First-principles data

transition-state theory on PBEsol predicts that an Au adatom on Zr(0001) (remark: the same calculation in r2SCAN+rVV10 missed its lab check on barriers; only a scale, as the barrier is under 3 kT) has a Γ<sub>hop</sub> per path in the easiest direction at 250 °C of 8.9e+10 s⁻¹ and a Γ<sub>hop</sub> per path in the easiest direction at 400 °C of 1.7e+11 s⁻¹.
HSE gives an Al vacancy near the pseudomorphic Al<sub>0.5</sub>Ga<sub>0.5</sub>N/GaN(0001) interface (1.0 Å into the Al0.5Ga0.5N from interface 2, the N face, (000-1), of GaN against Al0.5Ga0.5N, at a site bonded to 4 N, Fermi level at the VBM of GaN, against fcc Al) (remark: one site in one model; a broken-symmetry spin state; a hybrid's energy for a metal is a doubtful reference; not checked against measurements) an E^f (q = +1) of 9.08 eV.
r²SCAN predicts that an O atom (neighbours Ga at 1.92 Å (which has 4 O), Zn at 1.98 Å (4 O), In at 2.13 Å (5 O), Ga at 2.17 Å (5 O); 2.05 Å from the defect) at an O vacancy with one H 3.4 Å away (charge 0; as H on metal; the missing O was bonded to 2 In and 2 Ga; the metals nearest to the vacant site are In at 2.2 Å, In at 2.3 Å, Zn at 2.4 Å, In at 2.7 Å and Ga at 3.2 Å) in amorphous multicomponent oxide with In, Ga and Zn cations in a mole ratio of 2:3:1 (remark: not checked against measurements; a learned potential made the glass; this form is never the stable one in HSE06) has an oxygen-17 isotropic hyperfine coupling (HFC) of -47.5 MHz, a principal ¹⁷O hyperfine coupling constant of smallest magnitude of -41.2 MHz, a principal ¹⁷O HFCC (middle in magnitude) of -41.6 MHz and a ¹⁷O hyperfine tensor eigenvalue of greatest magnitude of -59.7 MHz.
r2SCAN+rVV10 predicts that the band of the symmetric C-H stretch of CH3 bonded to C (mixed with the antisymmetric C-H stretch of CH2 bonded to C and N; 3 modes per cell) at the reacting site after the step O-H* + Hf(NEtMe)4 → O-Hf(NEtMe)3* + HNEtMe on α-cristobalite SiO<sub>2</sub>(101) with a single-silanol density of 4.9 nm⁻² (lateral cell size 1.6 nm²) (remark: such values missed their lab check in r2SCAN+rVV10; the product may have lower forms) has an intensity-weighted band center in the harmonic approximation of 3012 1/cm, an anharmonic wavenumber ν̃_anh (Morse approximation) of 2882 1/cm and a harmonic wavenumber after deuteration (H → D) of 2164 1/cm.
LAK on r2SCAN geometries predicts that an O atom (bonded to 1 In and 3 Zn; 3.30 Å from the defect) at interstitial H (charge -1; as a hydroxyl; nearest metals Zn at 2.6 Å, In at 2.6 Å, In at 2.9 Å, In at 2.9 Å and In at 3.0 Å) in amorphous In-Ga-Zn oxide (In:Ga:Zn = 2:1:2) (remark: such values missed their lab check; a learned potential made the glass; it may ionize in a larger cell; metals trap two of the electrons, and in HSE06 such forms are almost never as stable as charge +1) has a ¹⁷O quadrupole coupling constant (C_Q) of 1.41 MHz.
transition-state theory on r2SCAN+rVV10 with rev-vdW-DF2's prefactor predicts that a single Ge adatom on bare RuAl(110) (remark: this method missed its lab check on barriers; the slab's magnetism may be an artefact) has a hopping rate per path in the second easiest direction at 25 °C of 5e-06 s⁻¹, a hopping rate per path in the second easiest direction at 100 °C of 0.023 s⁻¹, a hopping rate per path in the second easiest direction at 250 °C of 330 s⁻¹ and a hopping rate per path in the second easiest direction at 400 °C of 67000 s⁻¹.
r2SCAN+rVV10 predicts that an isolated Mo adatom on a pseudomorphic Ir monolayer on Cu(111) (remark: the added element's arrangement is assumed) has an adatom–surface-atom exchange energy of 0.347 eV.
RPBE//r2SCAN+rVV10 predicts that the reaction SiH3* → SiH2* + H* (decomposition of an adsorbed fragment; the group's H moves to a surface Ge atom that is three or more bonds from its site, and its Si atom bonds to a surface Ge atom that is two bonds from its site) at the two atoms of one dimer (Ge-SiH3 and Ge-H) on otherwise clean Ge(001) surface in its 2×1 reconstruction under +1.5% in-plane strain (2.64 nm² slab cell) (remark: not checked against measurements) has a ΔE<sub>r</sub> to the product at the lowest-energy site found of 0.08 eV.
LAK on r2SCAN geometries predicts that an O atom (bonded to 1 In, 1 Ga and 1 Zn; 3.08 Å from the defect) at interstitial H (charge -1; as a hydroxyl; nearest metals Zn at 2.4 Å, Zn at 2.4 Å, Zn at 2.4 Å, Ga at 2.6 Å and In at 2.7 Å) in amorphous multicomponent oxide with In, Ga and Zn cations in a mole ratio of 1:3:2 (remark: such values missed their lab check; a learned potential made the glass; metals trap two of the electrons, and in HSE06 such forms are almost never as stable as charge +1; includes a lasting rearrangement of the glass) has a ¹⁷O quadrupole coupling constant (C_Q) of 4.11 MHz.
r2SCAN+rVV10 predicts that a surface Si atom (bonded to 4 Ti and 2 Si, and to 2 C and Co of the adsorbate; level with the adsorbate-free surface's top heavy atom) beside intact adsorbed dicobalt hexacarbonyl tert-butylacetylene on bare C54-TiSi2(001) (coverage 0.64 per nm²) (remark: the thin slab distorts; the surface is metastable, as it has a lower form; partly dissociated, with a bond stretched by over 18%) has a smallest bonded Si–Ti distance of 2.58 Å, a longest Si–Ti bond of 2.90 Å, a smallest bonded Si–Si distance of 2.60 Å, a longest Si-Si bond distance of 2.61 Å, a shortest Si–C_ads bond distance of 2.12 Å and a max. Si-C bond length (substrate-adsorbate) of 2.18 Å.
r2SCAN on HSE06 geometries gives Mg on Si's site next to P on Si's site in 4H-SiC (P63mc) (4H polytype, charge 0, spin 1/2, on the quasi-cubic site of Si and the quasi-cubic site of Si, about C1 symmetry, nucleus: Si with 4 C at 1.85 to 1.89 Å, 1.85 Å from the atom with the most spin) a net spin within the atom's Voronoi cell of -0.001 electrons.
r²SCAN predicts that a vacancy on the oxygen sublattice complexed with gallium-site aluminum in beta-gallium oxide (C2/m, No. 12) (Ga site: 6-fold O coordination, mean distance 2.00 Å, O site: 4-fold Ga coordination, mean distance 2.01 Å, net moment 0 μB (q = +2) and 1 μB (q = +1), metastable geometry for q = +1) (remark: one charge is never the lowest (negative U); it has rearranged away from the named sites; the pair isn't bound at some charges; the host also self-traps holes; such barriers missed their lab check, and real ones can be far lower) has a classical barrier for hole capture at charge state +1 (configuration-coordinate diagram) of 0.78 eV.
r2SCAN-D4//ωB97X-D3(BJ) predicts that gaseous NiCl2(NH3) (name: amminedichloronickel) (remark: not checked against measurements; this method's vertical and adiabatic electronic energies are in an impossible order, so at least one is poor) has an ionisation energy (vertical) of 9.35 eV.
transition-state theory on HSE06-D3(BJ)//r2SCAN+rVV10 gives the reaction N-SiCl3* + NH2 → N-SiCl2(NH2)* + Cl (ligand's substitution by a radical; following N-H* + SiCl4 → N-SiCl3* + HCl; the grafted Si is bonded to one NH of the surface) on β-Si<sub>3</sub>N<sub>4</sub>(0001), surface coverage 6.0 NH<sub>2</sub> nm⁻² and 6.0 NH nm⁻² (1.50 nm² slab cell) (remark: not checked against measurements; its electronic state is in doubt) a log10 r (r in s⁻¹ per free site), from the gas phase at 1 Torr and 100 °C of -0.2, a log10 r (r in s⁻¹ per free site), from the gas phase at 1 Torr and 200 °C of 0.2, a log10 r (r in s⁻¹ per free site), from the gas phase at 1 Torr and 300 °C of 0.6, a log10 r (r in s⁻¹ per free site), from the gas phase at 1 Torr and 400 °C of 0.9, a decadic logarithm of the kinetic constant in 1/s from the starting configuration of the reaction path at 100 °C of 5.8 and a decadic logarithm of the kinetic constant in 1/s from the starting configuration of the reaction path at 200 °C of 7.0.
LDA on r2SCAN+rVV10 geometries gives a shorted capacitor of wurtzite AlN (0001) between Pt(111) electrodes (8 cation planes thick, fcc Pt strained to fit the film, abrupt single-domain model, with 1 N removed and 1 O added for each outermost cation at its top interface, polarized away from the top interface) (remark: the same calculation in HSE06 missed its lab check; an electrode reconstructed) an electron injection barrier at the electrode from which the polarization points away of 2.45 eV, a Schottky barrier for electrons Φ<sub>Bn</sub> (P toward the contact) of 3.04 eV, an E<sub>F</sub> − E<sub>V</sub> at the interface that the polarisation points away from of 1.90 eV and a Φ<sub>p</sub> (P pointing toward the interface) of 1.31 eV.
rev-vdW-DF2 gives an ordered monolayer of the phosphonic acid C12H27O3P (R-PO(OH)2 → RPO3H* + ½ H2, R = dodecyl) on adsorbate-free Re(0001) surface (packing density 4.36 molecules/nm², 2 per supercell) (remark: this kind of calculation missed its lab check; such tilts were far too large) an average tail tilt angle from the surface normal of 41.5 deg.
DD-r2SCAN gives oxygen-site nitrogen in zircon-type ZrSiO<sub>4</sub> (overall spin moment 1 μB when the defect charge is +2, 0 μB when it is +1, metastable arrangement when it is +2) (remark: one charge is never the lowest (negative U); the same atoms are lower as another defect; from an extrapolated curve; such barriers missed their lab check, and real ones can be far lower) a classical barrier for hole capture at charge state +1 (configuration-coordinate diagram) of 0.01 eV.
harmonic transition-state theory on r2SCAN+rVV10//rev-vdW-DF2 predicts that the reaction HCl* → Cl* + H* on Si-terminated NbSi<sub>2</sub>(10-12) precovered with 13.7 O per nm² (simulation cell of 1.53 nm² in the surface plane) (remark: the same calculation in rev-vdW-DF2 missed its lab check on clean surfaces' barriers; the layer has a lower arrangement that the search missed; the surface itself rearranges; counts from the reactant's rearranged layer; the top may be too high, as its layer is in a higher form than the reactant's; may include a further rebuilding of the surface; a lower path, on which other bonds change too, may exist; any barrier to entering the layer is left out; no saddle, as the path falls straight to the products) has a log10 of the reactive sticking coefficient at 300 °C, neglecting site blocking by the layer of -1.7.
HSE predicts that an O vacancy near the interface of orthorhombic Hf<sub>0.5</sub>Zr<sub>0.5</sub>O<sub>2</sub>(100) on amorphous Al<sub>2</sub>O<sub>3</sub> (at a depth of 1.0 Å in amorphous Al<sub>2</sub>O<sub>3</sub> from interface 2, with 2 Al and 1 Zr nearest neighbors) (remark: one site in one model; this method missed its lab check) has an unrelaxed +1 → 0 transition level above the valence band of orthorhombic Hf<sub>0.5</sub>Zr<sub>0.5</sub>O<sub>2</sub> of 5.05 eV, a structural relaxation energy after vertical charging, q = +1 to q = 0 of 1.28 eV, an unrelaxed 0 → +1 transition level above the valence band of orthorhombic Hf<sub>0.5</sub>Zr<sub>0.5</sub>O<sub>2</sub> of 2.34 eV, a structural relaxation energy after vertical charging, q = 0 to q = +1 of 1.43 eV and a configuration-coordinate difference ΔQ between the +1 and 0 charge states of 4.0 amu^½ Å.
HSE06-D3(BJ)//r2SCAN+rVV10 predicts that the etch reaction PdCl2(s) + 2 NMe3(g) → PdCl2(NMe3)2(g) of bulk PdCl2 (Pnnm) (remark: only r2SCAN+rVV10 has a lab check's verdict) has an overall reaction energy per removed atom of -0.47 eV.
LC-ωPBE-D3(BJ)/SMD//B3LYP-D4 gives the aqueous cleavage of the Ge-N bond of Ge(OH)3-NHGeH3 (a cluster model of germanium oxynitride) by water (associative pathway in pure water, 3 extra explicit H2O) (remark: this method missed its lab check; the change with temperature is unreliable) a log10 of the pseudo-first-order Eyring rate constant per bond in s⁻¹ at 80 °C in pure water of 2.9 and a log10 of the pseudo-first-order Eyring rate constant per bond in s⁻¹ at 160 °C in pure water of 2.9.
optB88-vdW//rev-vdW-DF2 gives the reaction Zn(C2H5)2* → Zn(C2H5)* + C2H5* on Ru(0001) precovered with 3.1 Me-amd per nm² (1.59 nm² cell, Me-amd: N,N'-dimethylacetamidinate) (remark: the same calculation in rev-vdW-DF2 missed its lab check on clean surfaces' barriers) a transition-state energy relative to the adsorbed reactant of 0.11 eV.
HSE06 ΔSCF on r2SCAN geometries predicts that a Ga atom (neighbours O at 1.79, 1.85, 1.86 and 1.90 Å; nearest metal Ga at 2.77 Å) in amorphous Ga-Zn-O with Ga:Zn = 1:2 (pristine, quenched model 6) (remark: not checked against measurements; a learned potential made the glass) has a Ga 2p BE shift vs. mean Ga BE of the defect-free film of -0.20 eV.
HSE06 ΔSCF on r2SCAN geometries predicts that an O atom (neighbours Ga at 1.82 Å (which has 4 O), Ga at 1.86 Å (4 O), Zn at 2.03 Å (4 O)) in amorphous Ga-Zn-O with Ga:Zn = 5:1 (pristine, quenched model 8) (remark: not checked against measurements; a learned potential made the glass) has an O 1s BE shift vs. mean O BE of the defect-free film of 0.11 eV.